Simulation summary

## tetragonal FeRh2Ir (space group No. 119)
DFT (r2SCAN) results
sizes of spin moments (with spin-orbit coupling, Fe): 3.25 μB